Task: estimate the hybrid DFT (HSE06) result for a substitutional Ru impurity at the Si site in 3C-silicon carbide (3C, charge +1, S = 1/2, approx. D2d symmetry).
Answer: net spin on all the C atoms 0.14 electrons, net spin on all the Ru atoms 0.73 electrons and net spin on all the Si atoms 0.14 electrons

Task: estimate the r2SCAN on HSE06 geometries result for Hf on C's site in C [Fd-3m] (charge +1, spin 1/2, about Cs symmetry).
Answer: net spin on all the C atoms 0.88 electrons and net spin on all the Hf atoms 0.12 electrons